{"compound": "rhombohedral SnBiSbTe4", "space_group": "R3m", "system": "two-dimensional structure, 1-layer slab", "method": "rev-vdW-DF2", "remark": "doubtful", "ionization potential [eV]": 4.7}
{"compound": "orthorhombic Ta2TiC3", "space_group": "Immm", "method": "PET-MAD-S 1.6 (machine-learned potential)", "formation energy [eV per atom]": -0.9}
{"compound": "tetragonal In3AsP2", "space_group": "P4mm", "method": "r²SCAN", "electronic DOS in a window of about ±0.4 eV centered on the Fermi energy [states/eV per atom]": 0.344}
{"compound": "rhombohedral TiNbC2", "space_group": "R-3m", "system": "(10-10)-oriented surface, 5.4 Å thin film", "method": "PBEsol", "average nearest-neighbor distance [Å]": 2.011, "distance between the top and bottom atomic planes of the slab [Å]": 4.171, "minimum nearest-neighbour distance [Å]": 1.995}
{"compound": "trigonal Ga5AlSb6", "space_group": "P3m1", "method": "LDA", "remark": "doubtful: the result may owe much to the strain of another method's geometry", "calculated energy gap between occupied and unoccupied states [eV]": 0.000}
{"compound": "wurtzite indium(III) antimonide", "method": "PET-MAD-S 1.6 (machine-learned potential)", "formation energy [eV per atom]": -0.2, "lab value": "InSb (F-43m): formation enthalpy = -31.13 kJ/mol, or -0.1613 eV/atom (298 K)"}
{"compound": "monoclinic InGaAl6N8", "space_group": "Pm", "system": "neutral missing N atom (VN) (site 4 of 8), 32-atom host supercell, chemical potentials taken from the elemental phases", "method": "SevenNet-l3i5+D3(BJ) (machine-learned potential)", "formation energy [eV]": 4.4}
{"compound": "orthorhombic SnSiO4", "space_group": "C222_1", "system": "(110)-oriented surface, 5.1 Å thin film", "method": "PBE+D3", "remark": "doubtful: it includes the strain energy of another functional's geometry", "γ_surf [J m-2]": 0.5}
{"compound": "hexagonal close-packed iridium", "system": "(10-10)-oriented surface, 11.8 Å thin film", "method": "PBEsol", "electronic DOS in a window of about ±0.2 eV centered on the Fermi energy [states/eV per atom]": 1.361}
{"compound": "Mg3CdZn2O6", "space_group": "P3m1", "method": "PBEsol", "formation energy [eV per atom]": -1.9}
{"compound": "WMoN", "space_group": "R3m", "method": "r²SCAN", "electronic DOS in a window of about ±0.2 eV centered on the Fermi energy [states/eV per atom]": 0.508, "average Fermi velocity [10⁵ m/s]": 4.131}
{"compound": "trigonal CsKRb2Zr2F12", "space_group": "P3m1", "method": "r²SCAN", "energy relative to the composition-weighted average of CsRbZrF6 and KRbZrF6 in their P-3m1 forms [meV/atom]": 2.172}
{"compound": "monoclinic TiNbSi4", "space_group": "P2_1/m", "system": "(010)-oriented surface, 7.1 Å thin film", "method": "PBEsol", "calculated electronic band gap [eV]": 0.0}
{"compound": "tetragonal InBiGaAlSb4", "space_group": "I-4", "system": "(100)-oriented surface, 6.4 Å thin film", "method": "HSE03", "electron affinity χ [eV]": 4.1}
{"compound": "rhombohedral HfTa", "space_group": "R-3m", "method": "PBE", "electronic DOS in a window of about ±0.2 eV centered on the Fermi energy [states/eV per atom]": 1.326, "average Fermi velocity [10⁵ m/s]": 5.142}
{"compound": "cubic calcium hexaboride", "space_group": "Pm-3m", "method": "r²SCAN", "formation energy [eV per atom]": -0.5, "lab value": "formation enthalpy = -28.6 kcal/mol (298 K)"}
{"compound": "α-Ga2O3", "space_group": "R-3c", "method": "GW (G0W0 from PBE)", "calculated electronic band gap [eV]": 4.5, "lab value": "band gap = 5.1 eV (α, corundum)"}
{"compound": "monoclinic RuNi2Cu2", "space_group": "C2/m", "system": "(001)-oriented surface, 12.2 Å thin film", "method": "PBEsol", "electronic DOS in a window of about ±0.2 eV centered on the Fermi energy [states/eV per atom]": 1.179, "spin polarization P close to the Fermi level [%]": -7.53, "maximum atom-resolved spin moment [μ_B]": 0.754}
{"compound": "chalcopyrite ZnSiAs2", "space_group": "I-42d", "system": "(110) surface, 7.9 Å film", "method": "rSCAN", "ionization potential [eV]": 5.4}
{"compound": "SnGeO4", "space_group": "C2", "method": "PBE+D3", "volume per atom [Å^3/atom]": 19}
{"compound": "monoclinic HfSn3S4Se4", "space_group": "Pm", "method": "PBE+D3(BJ)", "calculated electronic band gap [eV]": 0.3}
{"compound": "Ga5PAs4", "space_group": "Cm", "system": "neutral As vacancy (site 1 of 4), 30-atom cell", "method": "r²SCAN", "average outward movement of the atoms coordinating the defect site [Å]": -0.206, "greatest distance moved by any host atom [Å]": 0.723}
{"compound": "Ti3Co2Si3", "space_group": "Cmcm", "method": "RPBE", "remark": "doubtful: it includes the strain energy of another functional's geometry", "formation energy [eV per atom]": -0.7}
{"compound": "monoclinic zirconium titanate", "space_group": "C2/m", "system": "(100)-oriented surface, 10.4 Å thin film", "method": "PBE", "electron affinity χ [eV]": 3.7}